{"formula": "MnBaN₃", "case": "slab cut parallel to the (100) plane, around 8 Å in thickness, indices relative to the ordered structure's axes, outermost Mn exchanged for Tc", "xc": "PBEsol", "density of states within about 0.2 eV of the Fermi level [states/eV per atom]": 0.436}
{"formula": "Fe", "sg": "R-3m", "case": "(0001) surface, 19.3 Å film", "xc": "HSE06", "density of states within about 0.2 eV of the Fermi level [states/eV per atom]": 0.829}
{"formula": "Rh5Zn", "sg": "P4/mmm", "case": "(101) surface, 13.1 Å film", "xc": "optB86b-vdW", "density of states within about 0.2 eV of the Fermi level [states/eV per atom]": 1.444}
{"formula": "PdRhLa₂Ge₄", "sg": "#38", "xc": "optB88-vdW", "density of states within about 0.2 eV of the Fermi level [states/eV per atom]": 0.486}
{"formula": "Sn₂Au(001) slab", "sg": "#15", "case": "4.3 Å thin film", "xc": "HSE06", "density of states within about 0.2 eV of the Fermi level [states/eV per atom]": 0.363}
{"formula": "GaPd₂Sc(101̄0) slab", "sg": "#194", "case": "3.7 Å thin film", "xc": "optB88-vdW", "density of states within about 0.2 eV of the Fermi level [states/eV per atom]": 0.674}
{"formula": "In₃ZrHf₂(010) slab", "sg": "#65", "case": "19.7 Å thin film", "xc": "SOGGA", "remark": "doubtful", "density of states within about 0.2 eV of the Fermi level [states/eV per atom]": 0.699}
{"formula": "NbSc₂Si₂(100) slab", "sg": "#127", "case": "13.7 Å thin film", "xc": "PBEsol", "density of states within about 0.2 eV of the Fermi level [states/eV per atom]": 1.011}
{"formula": "Ag₂SrSbAs(100) slab", "sg": "#129", "case": "9.2 Å thin film", "xc": "r²SCAN+SOC", "density of states within about 0.2 eV of the Fermi level [states/eV per atom]": 0.522}
{"formula": "Zn₃Au₂Sc₂", "case": "slab cut parallel to the (100) plane, around 9 Å in thickness, indices relative to the ordered structure's axes, outermost Au exchanged for Pt", "xc": "vdW-DF-C09", "density of states within about 0.2 eV of the Fermi level [states/eV per atom]": 0.550}
{"formula": "AlGa₂Mg₃", "case": "slab cut parallel to the (010) plane, film thickness ca. 7 Å, Miller indices {001} in the underlying tetragonal lattice, Ag substitution at the outermost Mg positions", "xc": "HSE06", "density of states within about 0.2 eV of the Fermi level [states/eV per atom]": 0.389}
{"formula": "Mo₂AsS₂(010) slab", "sg": "#11", "case": "9.5 Å thin film", "xc": "MS-PBEl", "density of states within about 0.2 eV of the Fermi level [states/eV per atom]": 0.368}
{"formula": "Rh₃Ir₇(010) slab", "sg": "#12", "case": "3.8 Å thin film", "xc": "HSE03", "density of states within about 0.2 eV of the Fermi level [states/eV per atom]": 1.540}
{"formula": "Cu₃Ag₂Co", "sg": "#164", "xc": "HSE06", "remark": "doubtful: the cells may be in different spin or electronic states, so their differences needn't come from the stated change", "density of states within about 0.2 eV of the Fermi level [states/eV per atom]": 0.259, "spin polarisation near the Fermi level [%]": -13.62, "largest spin moment on one atom [μB]": 1.919}
{"formula": "Cu₂AuLa(112̄0) slab", "sg": "#160", "case": "6.4 Å thin film", "xc": "optPBE-vdW", "density of states within about 0.2 eV of the Fermi level [states/eV per atom]": 0.508}
{"formula": "Sn₃Mg₆Sr₂(101̄0) slab", "sg": "#189", "case": "7.5 Å thin film", "xc": "r²SCAN", "remark": "doubtful", "density of states within about 0.2 eV of the Fermi level [states/eV per atom]": 0.310}
{"formula": "ZnAg₈Au₂", "case": "slab cut parallel to the (001) plane, ~12 Å thick, indexed on the ordered crystal's axes", "xc": "rMS-RPBEl", "density of states within about 0.2 eV of the Fermi level [states/eV per atom]": 0.270}
{"formula": "Cu₃Ni", "sg": "#123", "xc": "PBEsol", "density of states within about 0.2 eV of the Fermi level [states/eV per atom]": 0.587, "mean Fermi velocity [10⁵ m/s]": 4.853}
{"formula": "GaCu₂Ti(110) slab", "sg": "#225", "case": "4.2 Å thin film", "xc": "HSE03", "density of states within about 0.2 eV of the Fermi level [states/eV per atom]": 0.707}
{"formula": "W5RuIr4", "sg": "P4/mmm", "case": "(101) surface, 10.9 Å film", "xc": "r²SCAN", "density of states within about 0.2 eV of the Fermi level [states/eV per atom]": 0.727}
{"formula": "SrCu3Ge2", "sg": "C2/m", "case": "(110) surface, 7.8 Å film", "xc": "WC", "density of states within about 0.2 eV of the Fermi level [states/eV per atom]": 0.474}
{"formula": "FeV₄Ge₃(100) slab", "sg": "#140", "case": "9.4 Å thin film", "xc": "r²SCAN", "remark": "doubtful", "density of states within about 0.2 eV of the Fermi level [states/eV per atom]": 0.692, "spin polarisation near the Fermi level [%]": 9.92, "largest spin moment on one atom [μB]": 2.749}
{"formula": "Ga₂Fe₂S₅", "sg": "#194", "case": "isolated sheet, N = 2 layers", "xc": "r²SCAN+rVV10", "remark": "not the ground state; doubtful: the cells may differ in a second way, such as a distortion that only some of them made, so their differences needn't come from the stated change", "density of states within about 0.2 eV of the Fermi level [states/eV per atom]": 0.338}
{"formula": "Mo3CrC4", "sg": "Imm2", "case": "(100) surface, 5.7 Å film", "xc": "HLE17", "density of states within about 0.2 eV of the Fermi level [states/eV per atom]": 0.542}
{"formula": "ZnZr₂C", "sg": "#63", "xc": "PBEsol", "density of states within about 0.2 eV of the Fermi level [states/eV per atom]": 0.475}
{"formula": "Ni₄Rh₅", "sg": "#139", "xc": "HSE06", "density of states within about 0.2 eV of the Fermi level [states/eV per atom]": 0.368, "spin polarisation near the Fermi level [%]": -30.13, "largest spin moment on one atom [μB]": 1.285}
{"formula": "V₃Sc₂O₈(100) slab", "sg": "#12", "case": "9.9 Å thin film", "xc": "PBEsol", "density of states within about 0.2 eV of the Fermi level [states/eV per atom]": 0.458, "spin polarisation near the Fermi level [%]": 80.65, "largest spin moment on one atom [μB]": 1.220}
{"formula": "NiRu₂Mo(100) slab", "sg": "#44", "case": "8.1 Å thin film", "xc": "HISS+SOC", "density of states within about 0.2 eV of the Fermi level [states/eV per atom]": 0.651}
{"formula": "Fe2Co2Ni", "sg": "I4mm", "case": "(100) surface, 7.4 Å film", "xc": "vdW-DF-cx", "density of states within about 0.2 eV of the Fermi level [states/eV per atom]": 1.082, "spin polarisation near the Fermi level [%]": -58.54, "largest spin moment on one atom [μB]": 2.937}
{"formula": "La3NiCu3", "sg": "C2/m", "case": "(100) surface, 10.0 Å film", "xc": "vdW-DF", "density of states within about 0.2 eV of the Fermi level [states/eV per atom]": 0.957}
{"formula": "TiNb4", "sg": "C2/m", "case": "(100) surface, 20.2 Å film", "xc": "optB88-vdW", "density of states within about 0.2 eV of the Fermi level [states/eV per atom]": 1.489}
{"formula": "Mo₄V(100) slab", "sg": "#12", "case": "18.9 Å thin film", "xc": "HISS", "density of states within about 0.2 eV of the Fermi level [states/eV per atom]": 0.435}